Simulation summary

Calculations on Zr at the Σ27 (115)[1-10] symmetric tilt grain boundary in fcc Cu (substituting for Cu 0.3 Å from the boundary plane, one solute atom per 1.00 nm²) with r2SCAN meta-GGA (remark: this method missed its lab check) yield an energy of the segregated solute minus that of the solute on a substitutional site in bulk Cu of -0.17 eV. With HSE06 hybrid DFT, we obtain for Ir on Si's site in 4H-SiC (P63mc) (4H polytype, charge 0, spin 1/2, on the hexagonal site of Si, about Cs symmetry, nucleus: Si with 4 C at 1.88 to 1.90 Å, 3.1 Å from the atom with the most spin, mean of 2 alike) a net spin within the atom's Voronoi cell of 0.007 electrons, a local s-channel spin population (PAW-sphere projection) of 0.001 electrons and a spin-up minus spin-down p occupation in the atom's PAW sphere of 0.002 electrons. With r²SCAN+rVV10//rev-vdW-DF2, we obtain for the elementary step MoI4* + * → MoI3* + I* on Mo5Si3(110) with Si termination (remark: the same calculation in rev-vdW-DF2 missed its lab check; it probably has a faster way to split; only an estimate, as no saddle converged) a reaction barrier measured from the adsorbed reactant of 0.21 eV and a transition-state energy relative to the gas-phase reactant of -3.29 eV. With r²SCAN on HSE06 geometries, we obtain for the Ti_Ge defect in quartz-type germania (charge +1, spin 1/2, about C1 symmetry, nucleus: Ge with 4 O at 1.73 to 1.76 Å, 4.22 Å from the atom with the most spin) (remark: a lower, rearranged state exists; the isotropic part lacks core polarization) an isotropic hyperfine coupling A_iso of the ⁷³Ge nucleus of 2.54 MHz and a uniaxial part (A∥ − A_iso)/2 of the Ge-73 hyperfine tensor of -0.04 MHz. With DFT (PBEsol), we obtain for anatase TiO2 with 1 In for Ti and 1 F for O in 16 formula units (lowest arrangement found, stress-free, space group Pmm2, the ideal anatase cell's axes a ≤ b) (remark: not checked against measurements; includes local shifts around the defects) an average Ti polar off-centering along a of 0.000 Å, a polar displacement parallel to b averaged over titanium sites of 0.000 Å and an average c-axis polar displacement of titanium atoms of 0.019 Å. Calculations on a slab model of the tetragonal ZrO2 (101) surface (P42/nmc, free-standing, 6 cation layers) (indices based on a 3.6 × 3.6 × 5.2 Å unit cell, no adsorbates, 1 Ba_Zr + 1 V_O per 45 Å² cell, dopants at the slab center) with PBEsol on r²SCAN+rVV10 geometries (remark: not checked against measurements; includes the doped film's leaving its phase) yield an incorporation energy per Ba dopant from rocksalt BaO, with monoclinic ZrO2 as by-product of 0.446 eV per Ba and an absolute change in vacuum-level offset upon doping of 0.41 eV. With rev-vdW-DF2//r²SCAN+rVV10, we obtain for the reaction SiH4(g) + NH2* → NH(SiH3)* + H2(g) (exchange with a surface group; the two bonds swap partners) at a surface Al atom on otherwise bare AlN(10-10) (H on an adjacent N, 1.23 nm² surface cell) (remark: not checked against measurements; other bonds change too) a surface reaction barrier from the adsorbed reactant, E_act of 1.57 eV, a relative energy of the transition state (zero = separated reactants) of 1.01 eV and a backward barrier from the adsorbed products of 2.03 eV. Calculations on the oxidative reaction between the ClO⁻ ion and the Si–H bond of Si(SiH3)2(OH)–H (a molecular model of silicon) in aqueous medium (3 more waters included explicitly, 1 mol dm⁻³ etchant, oxidation proceeds stepwise) with LC-ωPBE-D3(BJ)/SMD//B3LYP-D4 (remark: this method missed its lab check; only the oxidant's O transfer was searched, and its Cl transfer may be much faster) yield a Gibbs energy of activation at 25 °C taken as the largest increase from the reactants or any preceding minimum of 95.5 kJ/mol and a per-bond log10 TST rate (rate in s⁻¹) for 1 M etchant at T = 25 °C of -3.9. Calculations on an O atom (bonded to 2 In and 2 Zn; 3.29 Å from the defect) at an O vacancy holding one H (charge +1; as H on metal; the missing O was bonded to 2 In and 2 Zn; nearest metals Zn at 1.9 Å, In at 2.1 Å, In at 2.2 Å, Zn at 2.7 Å and Zn at 3.4 Å) in amorphous indium zinc oxide with an atomic In:Zn ratio of 1:2 with r2SCAN meta-GGA (remark: not checked against measurements; a learned potential made the glass; includes a lasting rearrangement of the glass; without the cell's charged background, about 0.2 eV higher per unit of positive charge; with the core hole its sign may differ) yield an initial-state O 1s core-level shift (CLS) from the mean O binding energy in the defect-free film of 0.00 eV and an initial-state ΔBE(O 1s) vs. the same atom without the defect of 0.00 eV. Calculations on NO adsorbed on Rh(111) precovered with 2.5 Me-amd per nm² (1.57 nm² cell, Me-amd: N,N'-dimethylacetamidinate) with optB88-vdW//rev-vdW-DF2 (remark: the same calculation in rev-vdW-DF2 missed its lab check on clean surfaces) yield a binding energy to the surface (negative if bound) of -2.85 eV. Calculations on a C atom (bonded to 3 H and Al; one of 2 alike) of intact adsorbed AlMe2Cl on TiN(111), with a full layer of NH in the places of the next N (coverage 1.08 per nm²) with r²SCAN on r²SCAN+rVV10 geometries (remark: an idealized termination; a bond of the surface opens; the hole is probably overscreened in this small cell) yield a q_Bader(C) with the core hole (hole charge included) of -1.33 e and a core-hole-induced increase in the adsorbate's Bader electron count (overestimates CT) of 0.23. With r2SCAN meta-GGA, we obtain for the Ga_P defect in cubic gallium phosphide (spin-polarized, total moment 1 μB at charge state -1 and 0 μB at charge state -2) (remark: such energies were too low in their lab check) a vertical emission energy for radiative electron capture at charge state -1 of 0.64 eV, a vertical electron photoionization energy of the defect in charge state -2 of 1.10 eV, an E_em for hole capture at q = -2 (vertical, if radiative) of 0.75 eV and a vertical excitation energy from the VBM to the defect level, initial charge state -1 of 1.21 eV. Calculations on argon trapped by the aluminum vacancy in Ni2Al3 (P-3m1) (the lowest of the inequivalent Al sites, Ar next to 5 Al and 2 Ni, host Ni displaced off the lattice sites, including the vacancy's formation, Ar taken from Ar gas, removed Al referred to the pure element) with RPBE on rescaled r²SCAN geometries (remark: not checked against measurements) yield a solution energy E_sol excluding zero-point energy of 6.21 eV and a ZPE-corrected solution energy (ZPE from r2SCAN) of 6.24 eV. Calculations on CF4 on chlorinated m-HfO2(-111) with 2.3 on-top and 6.9 bridge-bonded Cl per nm² (molecularly adsorbed at 0.76 per nm²) with r²SCAN+rVV10 yield a shortest nonbonded F···Cl distance between adsorbate F and surface Cl of 3.21 Å and a maximum change in C–F bond length upon adsorption of 0.006 Å. With PBEsol on r²SCAN geometries, we obtain for Sn-for-W substitution in amorphous Ni55W45 (averaged over sites) (remark: not checked against measurements; a learned potential made the glass; only 1 site gave a value; sites were chosen for an easy hop of the host's atom) a defect-pair binding energy with a neighbouring V_W (positive: attractive, negative: repulsive) of 0.60 eV and a hopping barrier to a neighbouring vacant W site of 0.19 eV. With r2SCAN meta-GGA, we obtain for the Mg_Sc defect in cubic scandia (Ia-3) (on Sc bonded to 6 O at 2.12 Å on average, magnetization 1 μB per cell at charge 0 and 0 μB per cell at charge -1, not the lowest-energy form at charge -1) (remark: the same atoms are lower as another defect; from an extrapolated curve; such barriers missed their lab check, and real ones can be far lower) a classical activation energy for hole capture at charge -1, from the CC diagram of 0.09 eV and an E_b (Marcus), hole capture, q = -1 of 0.11 eV.